Simulation summary

We ran RPBE ΔSCF on r2SCAN+rVV10 geometries on a Ti atom (in C6H18N3Ti; bonded to 3 N, and to 3 Pd of the surface) of the adsorbed product of the step Ti(NMe2)4 → Ti(NMe2)3* + NMe2* on bare Pd(111) (coverage 0.95 per nm²) (remark: its lab check passed, but had no case like this; its calibration, in a metal, may not carry over; the product may have lower forms; less sure for a transition metal in a compound) and found that its core-level Ti 2p3/2 binding energy (from the Fermi level, calibrated to one measured line) is 454.96 eV.
We ran PBEsol ΔSCF on r2SCAN+rVV10 geometries on a surface Ti atom (bonded to 6 O; 1.5 Å below the adsorbate-free surface's top heavy atom) beside intact adsorbed SiCl4 on (001)-oriented anatase TiO2 after surface hydroxylation (4.7 × 10¹⁴ terminal OH groups/cm²) (0.78 nm⁻² coverage) (remark: its lab check passed, but had no case like this; the real surface's full reconstruction is left out; its calibration, in a metal, may not carry over; less sure, as electrons probably drifted into a level that the hole pulls down; less sure for a transition metal in a compound) and found that its core-level Ti 2p3/2 binding energy (from the vacuum level of the adsorbate-free surface, calibrated to one measured line) is 462.90 eV.
When a Ti atom (bonded to 6 N at 2.08 to 2.37 Å; bonded to the added N; in the electrode's outer plane) at N on O's site (2.4 Å into the amorphous HfO2 from the electrode's outer plane) in a stack of metal-insulator-metal stack (amorphous HfO2, TiN(001) electrodes) is calculated with PBEsol ΔSCF on r2SCAN geometries (remark: atoms' shifts narrowly missed their lab check; one small model of the interface; the stack has a lower, rebuilt form; includes a wider rearrangement of the stack), the core-level Ti 2p3/2 binding energy (from the Fermi level, calibrated to one measured line) is 455.62 eV, the core-level Ti 2p binding-energy shift (relative to the mean line inside the electrode without the defect) is 0.00 eV, the initial-state part of the Ti 2p shift (relative to the mean line inside the electrode without the defect) is 0.03 eV and the final-state (screening) part of the Ti 2p shift (relative to the mean line inside the electrode without the defect) is -0.03 eV.
When a surface Ti atom (bonded to 7 Si, and to F of the adsorbate; 0.1 Å above the adsorbate-free surface's top heavy atom) beside reacted SF4 (split into S (on Si and Ti), 3 × F (on Ti) and F (on Si and Ti)) on bare, unpassivated (001) surface of the C54 polymorph of TiSi2 (0.64 nm⁻² coverage) is calculated with r2SCAN ΔSCF on r2SCAN+rVV10 geometries (remark: its lab check passed, but had no case like this; the thin slab distorts; the surface is metastable, as it has a lower form; its calibration, in a metal, may not carry over; other products may be lower), the core-level Ti 2p3/2 binding energy (from the Fermi level, calibrated to one measured line) is 454.50 eV.